Heusler FeCo2In | HSE06 | density of states N(E) averaged over approximately E_F ± 0.2 eV 0.504 states/eV per atom | spin polarization near the Fermi level -55.22 % | maximum atom-resolved spin moment 3.349 Bohr magnetons
LaPdZnGa2 in I-4m2, tetragonal | LDA | density of states N(E) averaged over approximately E_F ± 0.2 eV 0.683 states/eV per atom
TaIrCu in Cmcm, orthorhombic | OFR2 | density of states N(E) averaged over approximately E_F ± 0.2 eV 0.376 states/eV per atom
La2Y2PSbBi2 in P2/m, monoclinic, +2.4% (100) biaxial strain | PBEsol | density of states N(E) averaged over approximately E_F ± 0.2 eV 0.186 states/eV per atom | strain energy 9.083 meV/atom | mean in-plane stress σ_∥ (positive = tensile) 1.967 GPa